DFT results

DFT (PBE) predicts that W3Mo (P2/m) has an electronic DOS in a window of about ±0.2 eV centered on the Fermi energy of 0.496 states/eV per atom and an average vF of 7.172 10⁵ m/s.
PBEsol+D3(BJ) predicts that an ultrathin sheet of Bi3P4 has an electronic DOS in a window of about ±0.2 eV centered on the Fermi energy of 0.631 states/eV per atom.
DFT (PBE) gives rhombohedral NiPd (R-3m) an electronic DOS in a window of about ±0.2 eV centered on the Fermi energy of 1.560 states/eV per atom, an average vF of 2.596 10⁵ m/s, a DOS spin polarization near EF of -68.12 %, a largest on-site spin moment of 0.799 μ_B, an unscreened plasma energy averaged over polarisation directions of 6.004 eV and an intraband plasma frequency ωp (E ∥ ab) of 6.185 eV.
WC gives an ultrathin sheet of TiVO4 (ΔL/L0 = +1.5% along the in-plane direction orthogonal to a shortest lattice vector, other dimensions clamped) an electronic DOS in a window of about ±0.2 eV centered on the Fermi energy of 0.519 states/eV per atom, a DOS spin polarization near EF of 99.98 % and a largest on-site spin moment of 0.776 μ_B.
DFT (PBE) gives rhombohedral ordered GaAs0.5Sb0.5 (R3m) (keeping the In2AsSb lattice) (remark: doubtful) an electronic DOS in a window of about ±0.2 eV centered on the Fermi energy of 0.067 states/eV per atom.
WC predicts that L12-ordered Au3Cu (remark: doubtful) has an electronic DOS in a window of about ±0.2 eV centered on the Fermi energy of 0.332 states/eV per atom.
DFT (PBEsol) predicts that rhombohedral CoF3 (R-3c) ([11-20], [0001] shear strain component = +1.8%) has an electronic DOS in a window of about ±0.2 eV centered on the Fermi energy of 0.933 states/eV per atom, a DOS spin polarization near EF of -58.89 %, a largest on-site spin moment of 1.727 μ_B and a shear stress τ of 1.330 GPa. Experimentally, unstrained CoF3 (rhombohedral VF3 type, R-3c) has an ordered moment of 4.4 μB (for Co, neutron diffraction).
r2SCAN meta-GGA predicts that WB2 (R-3m) has an electronic DOS in a window of about ±0.2 eV centered on the Fermi energy of 0.281 states/eV per atom.
r2SCAN meta-GGA predicts that rutile VO2 (P42/mnm) has an electronic DOS in a window of about ±0.2 eV centered on the Fermi energy of 0.772 states/eV per atom.
DFT (PBE) gives B2 CoFe (Pm-3m) (at 4.5 GPa) an electronic DOS in a window of about ±0.2 eV centered on the Fermi energy of 0.614 states/eV per atom, an average vF of 4.396 10⁵ m/s, a DOS spin polarization near EF of -51.86 % and a largest on-site spin moment of 2.900 μ_B. In experiments on CoFe (Pm-3m) at ambient pressure, the ordered moment is 2.9 μB (for Fe, ordered alloy, neutron diffraction and magnetometer).
SCAN predicts that orthorhombic HfCoCuAl (Pmm2) (keeping the TiCoCuAl lattice) has an electronic DOS in a window of about ±0.2 eV centered on the Fermi energy of 0.551 states/eV per atom and an average vF of 4.405 10⁵ m/s.
PBE+D3(BJ) gives AuLi3 (Fm-3m) an electronic DOS in a window of about ±0.2 eV centered on the Fermi energy of 0.319 states/eV per atom and an average vF of 7.299 10⁵ m/s.
DFT-LDA predicts that AlCo (Pm-3m) (on the lattice of SiCo) has an electronic DOS in a window of about ±0.2 eV centered on the Fermi energy of 0.365 states/eV per atom and a largest on-site spin moment of 0.000 μ_B.
PW91 predicts that TaWCN (Pmm2) has an electronic DOS in a window of about ±0.2 eV centered on the Fermi energy of 0.083 states/eV per atom.
DFT (PBE) predicts that CaHfNi2C2 (P-4m2) (-2% biaxial strain in the (001) plane) has an electronic DOS in a window of about ±0.2 eV centered on the Fermi energy of 0.448 states/eV per atom and a mean in-plane stress σ∥ (positive = tensile) of -8.107 GPa.
DFT (PBE) predicts that SrPbNb2O6 (P4/mmm) (+2% biaxial strain in the (001) plane) has an electronic DOS in a window of about ±0.2 eV centered on the Fermi energy of 0.335 states/eV per atom, a strain energy of 11.13 meV atom⁻¹ and a mean in-plane stress σ∥ (positive = tensile) of 6.389 GPa.